AgAl<sub>3</sub> [#123]; PBEsol (remark: doubtful); average Fermi velocity 9.968 10⁵ m/s